Simulation summary

PBE0-D3(BJ)//ωB97X-D3(BJ) predicts that the gas-phase dissociative electron attachment e⁻ + MoCl5(NHtBu) → MoCl5 + NHtBu⁻ (remark: not checked against measurements; the neutral has a lower form) has an E<sub>th</sub> (thermochemical, 0 K) of 0.75 eV.